Computed values

According to r2SCAN+rVV10, the yttrium orthosilicate (10$\bar{1}$) (C2/c)/cadmium sulfide (10$\bar{1}$0) (P6$_{3}$mc) interface has a work of separation W$_{sep}$ of 0.720 J/m², a smallest cross-interface atomic separation of 2.20 Å and an interfacial dipole of -0.363 eV.
At the r2SCAN+rVV10 level, the barium zincate (01$\bar{1}$2) (P3$_{1}$21)/silver aluminate (10$\bar{1}$0) (P6$_{3}$/mmc) interface shows a work of separation W$_{sep}$ of 1.14 J/m², a smallest cross-interface atomic separation of 1.85 Å and an interfacial dipole of -1.31 eV.
According to r2SCAN+rVV10, the titanium nitride (001)–silica(0001) (quartz structure) interface (remark: this method failed a lab check: a work of adhesion's change between two substrates) has a work of separation W$_{sep}$ of 0.350 J/m², a W$_{ad}$ (capped at 2γ_metal) of 0.349 J/m² and a contact angle θ of 144 deg.
According to r2SCAN+rVV10, the CoGa(110) (Pm$\bar{3}$m)/erbium(10$\bar{1}$1) (P6$_{3}$/mmc) interface, fit 4 has a work of separation W$_{sep}$ of 3.13 J/m², a smallest cross-interface atomic separation of 2.53 Å and a ΔΦ (CoGa relative to Er) of 1.65 eV.
At the r2SCAN+rVV10 level, the titanium nitride (100) (Fm$\bar{3}$m)/ThNiSn(100) (F$\bar{4}$3m) interface (remark: this method failed a lab check: work of separation) shows a work of separation W$_{sep}$ of 1.79 J/m².
At the r2SCAN+rVV10 level, Pnma Ca2Ge(100) on P42/mnm TiO2(100) shows a work of separation W$_{sep}$ of 1.40 J/m², a smallest cross-interface atomic separation of 2.26 Å and an interfacial dipole of -2.86 eV.
At the r2SCAN+rVV10 level, the titanium nitride (100) (Fm$\bar{3}$m)/lanthanum oxyfluoride (001) (P4/nmm) interface (remark: this method failed a lab check: work of separation) shows a work of separation W$_{sep}$ of 0.997 J/m².
According to r2SCAN+rVV10, the cadmium telluride (110) (F$\bar{4}$3m)/barium titanate (010) (Amm2) interface has a work of separation W$_{sep}$ of 0.401 J/m², a smallest cross-interface atomic separation of 2.20 Å and an interfacial dipole of 0.477 eV.
According to r2SCAN+rVV10, F-43m CdSe(110) on Fm-3m CsH(110), fit 3 has a work of separation W$_{sep}$ of 1.03 J/m², a smallest cross-interface atomic separation of 1.83 Å and an interfacial dipole of 3.09 eV.
According to r2SCAN+rVV10, Fm-3m LaTe(100) on P63mc CdS(10-10) (remark: this method failed a lab check: work of separation) has a work of separation W$_{sep}$ of 0.896 J/m².
At the r2SCAN+rVV10 level, the FeAl$_{6}$(001) (Cmcm)/magnesium(0001) (P6$_{3}$/mmc) interface shows a work of separation W$_{sep}$ of 1.48 J/m², a smallest cross-interface atomic separation of 2.65 Å and a ΔΦ (FeAl$_{6}$ relative to Mg) of 0.597 eV.
At the r2SCAN+rVV10 level, P4/nmm SrHBr(001) on Fm-3m K2Pt(110) shows a work of separation W$_{sep}$ of 0.311 J/m², a smallest cross-interface atomic separation of 3.15 Å and an interfacial dipole of 0.846 eV.
At the r2SCAN+rVV10 level, the GaO$_{2}$H(100) (Pnma)/tin dioxide (110) (P4$_{2}$/mnm) interface shows a work of separation W$_{sep}$ of 1.01 J/m², a smallest cross-interface atomic separation of 0.997 Å and an interfacial dipole of -0.294 eV.
At the r2SCAN+rVV10 level, Ru(0001) on Sb2O3(100) (valentinite structure) (remark: this method failed a lab check: a work of adhesion's change between two substrates) shows a work of separation W$_{sep}$ of 0.970 J/m², a W$_{ad}$ (capped at 2γ_metal) of 0.975 J/m² and a contact angle θ of 134 deg.
According to r2SCAN+rVV10, I4/mmm NbGa3(001) on Fm-3m Rh(100) has a work of separation W$_{sep}$ of 5.38 J/m², a smallest cross-interface atomic separation of 2.58 Å and a ΔΦ (NbGa$_{3}$ relative to Rh) of -0.800 eV.
According to r2SCAN+rVV10, the Ag$_{3}$Sn(100) (Pmmn)/Hf$_{3}$Te$_{2}$(001) (I4/mmm) interface has a work of separation W$_{sep}$ of 0.539 J/m², a smallest cross-interface atomic separation of 3.03 Å and a ΔΦ (Ag$_{3}$Sn relative to Hf$_{3}$Te$_{2}$) of 0.432 eV.